compound, symmetry, system, method, volume per atom [Å³/atom]
ZrNbSb, I4/mmm, +1% biaxial strain in the (100) plane, r²SCAN, 21.3